Simulation summary

K2S2O5 (P2_1/m, No. 11) was studied in r²SCAN shifted to the HSE06 gap, where its photon energy hν at the 1 per micron onset of direct absorption equals 4.80 eV, its computed onset energy in excess of the band gap Eg equals 0.05 eV, its photon energy hν at the 10 per micron onset of direct absorption equals 4.88 eV, its direct optical absorption coefficient α at λ = 589 nm equals 0.00 per μm and its ideal solar conversion efficiency of a 0.5 micron thick PV cell without phonon-assisted absorption equals 0.0 %.
Gd3ScO6 (R-3, No. 148) was studied in r²SCAN shifted to the HSE06 gap, where its photon energy hν at the 1 per micron onset of direct absorption equals 5.99 eV, its computed onset energy in excess of the band gap Eg equals 0.12 eV, its photon energy hν at the 10 per micron onset of direct absorption equals 6.27 eV, its direct optical absorption coefficient α at λ = 589 nm equals 0.00 per μm and its ideal solar conversion efficiency of a 0.5 micron thick PV cell without phonon-assisted absorption equals 0.0 %.
Within r²SCAN shifted to the HSE06 gap + SOC, Fr2LiGaF6 (P-3m1) is found to have a photon energy hν at the 1 per micron onset of direct absorption of 8.04 eV, a computed onset energy in excess of the band gap Eg of 0.07 eV, a photon energy hν at the 10 per micron onset of direct absorption of 8.88 eV, a direct optical absorption coefficient α at λ = 589 nm of 0.00 per μm and an ideal solar conversion efficiency of a 0.5 micron thick PV cell without phonon-assisted absorption of 0.0 %.
Within r²SCAN+rVV10 shifted to the HSE06 gap, Pb2Cu10O4(SeO3)4Cl7 (Cm, No. 8) is found to have a photon energy hν at the 1 per micron onset of direct absorption of 2.79 eV, a computed onset energy in excess of the band gap Eg of 0.21 eV, a photon energy hν at the 10 per micron onset of direct absorption of 3.30 eV, a direct optical absorption coefficient α at λ = 589 nm of 0.00 per μm and an ideal solar conversion efficiency of a 0.5 micron thick PV cell without phonon-assisted absorption of 6.5 %.
Ca2MgMoO6 (P2_1/c, No. 14) was studied in r²SCAN shifted to the HSE06 gap, where its photon energy hν at the 1 per micron onset of direct absorption equals 4.06 eV, its computed onset energy in excess of the band gap Eg equals 0.12 eV, its photon energy hν at the 10 per micron onset of direct absorption equals 4.23 eV, its direct optical absorption coefficient α at λ = 589 nm equals 0.00 per μm and its ideal solar conversion efficiency of a 0.5 micron thick PV cell without phonon-assisted absorption equals 0.0 %.
CsDy(SO4)2 (P-3, No. 147) was studied in r²SCAN shifted to the HSE06 gap (remark: 4f levels left out), where its photon energy hν at the 1 per micron onset of direct absorption equals 7.74 eV, its computed onset energy in excess of the band gap Eg equals 0.16 eV, its photon energy hν at the 10 per micron onset of direct absorption equals 7.91 eV, its direct optical absorption coefficient α at λ = 589 nm equals 0.00 per μm and its ideal solar conversion efficiency of a 0.5 micron thick PV cell without phonon-assisted absorption equals 0.0 %.
LuScO3 (P63cm) was studied in r²SCAN shifted to the HSE06 gap, where its photon energy hν at the 1 per micron onset of direct absorption equals 5.58 eV, its computed onset energy in excess of the band gap Eg equals 0.87 eV, its photon energy hν at the 10 per micron onset of direct absorption equals 6.47 eV, its direct optical absorption coefficient α at λ = 589 nm equals 0.00 per μm and its ideal solar conversion efficiency of a 0.5 micron thick PV cell without phonon-assisted absorption equals 0.0 %.
Sr3Sc2O5Se (P4/mmm, No. 123) was studied in r²SCAN shifted to the HSE06 gap, where its photon energy hν at the 1 per micron onset of direct absorption equals 4.49 eV, its computed onset energy in excess of the band gap Eg equals 0.27 eV, its photon energy hν at the 10 per micron onset of direct absorption equals 5.08 eV, its direct optical absorption coefficient α at λ = 589 nm equals 0.00 per μm and its ideal solar conversion efficiency of a 0.5 micron thick PV cell without phonon-assisted absorption equals 0.0 %.